crystal & symmetry & theory & result & experiment \\
\hline
RbNaYF$_5$ & #15 & r2SCAN & nearest neighbours (Y–F) 2.16 Å; nearest neighbours (Na–F) 2.17 Å; nearest neighbours (Rb–F) 2.86 Å & - \\
WMoSe2S2 & P3m1 & r2SCAN+rVV10 & electrons per atom (filled shells, W 5d) 4.9; band centre from the valence band top (filled shells, W 5d) -3.52 eV; electrons per atom (filled shells, Mo 4d) 5.2; band centre from the valence band top (filled shells, Mo 4d) -3.40 eV; electrons per atom (filled shells, Se 4p) 4.2; band centre from the valence band top (filled shells, Se 4p) -3.52 eV & - \\
Ba$_4$Zn$_3$Ga$_5$ & #187 & r2SCAN & magnetic moment 0.01 μB per atom & - \\
SrCa$_7$Mn$_5$Ti$_3$O$_{23}$ & #1 & r2SCAN+U & mean Bader basin volume (Sr) 14.8 Å³; mean Bader basin volume (Ca) 11.4 Å³; mean Bader basin volume (Mn) 7.4 Å³; mean Bader basin volume (Ti) 7.0 Å³; mean Bader basin volume (O) 12.4 Å³ & - \\
Cs$_2$Al$_2$As$_2$O$_7$ & #44 & r2SCAN & mean Bader basin volume (Cs) 36.8 Å³; mean Bader basin volume (Al) 3.6 Å³; mean Bader basin volume (As) 19.5 Å³; mean Bader basin volume (O) 17.7 Å³ & - \\
BaSrBiFeO$_6$ & #216 & HSE06 & calculated least direct gap 1.29 eV & - \\
Ag$_2$GeTe$_3$ & #44 & r2SCAN+rVV10 & shear modulus 12.5 GPa; Young's modulus 34.4 GPa; Poisson ratio 0.38; density 6.03 g/cm³; hydrostatic bulk modulus 46.7 GPa; universal anisotropy index 1.2 & - \\
Rb$_2$TlPaF$_8$ & #119 & r2SCAN shifted to the HSE06 gap & onset of direct absorption at 1 per μm 4.93 eV; calculated onset above band gap 0.04 eV; onset of direct absorption at 10 per μm 4.96 eV; direct absorption at 589 nm 0.00 per μm; efficiency of an ideal solar cell 0.5 μm thick by direct absorption 0.0 % & - \\
La$_4$AgGa$_2$ & #166 & r2SCAN & width of hyperbolic range 0.00 eV; mean interband ε2 from 800 to 2500 nm 35 & - \\
BaSrAmHfO$_6$ & #2 & r2SCAN & field gradient Vzz (Ba) -4.17 ×10²¹ V/m²; field gradient's asymmetry (Ba) 0.34; quadrupole coupling size (Ba) 23.8 MHz; highest NQR line (Ba) 12.1 MHz; field gradient Vzz (Sr) -7.02 ×10²¹ V/m²; field gradient's asymmetry (Sr) 0.34 & - \\
CaAl$_2$Si$_2$ & #139 & HSE06 & calculated band gap 0.00 eV & CaAl2Si2 (CaAl2Si2 type, P-3m1): band gap 0 eV (a metal, no gap) \\
VMn$_2$Al$_5$ & #139 & r2SCAN & site moments (V) -0.79 μB; site moments (Mn) 2.80 μB & - \\
wurtzite-derived MgGeN$_2$ & - & r2SCAN & elastic constant (C11) 285 GPa; elastic constant (C12) 128 GPa; elastic constant (C13) 77.6 GPa; elastic constant (C22) 277 GPa; elastic constant (C23) 100 GPa; elastic constant (C33) 290 GPa & - \\
Na3In3USe8 & R-3m & r2SCAN+rVV10 & energy above hull 41 meV/atom; cohesive energy 3.67 eV/atom; density 5.57 g/cm³ & - \\
La$_2$NiRhSn$_4$ & #38 & r2SCAN & permittivity at 633 nm (ε1) 1.3; permittivity at 633 nm (ε2) 16 & - \\
NaAl(SO4)2 & C2/m & HSE06 & calculated band gap 7.80 eV & - \\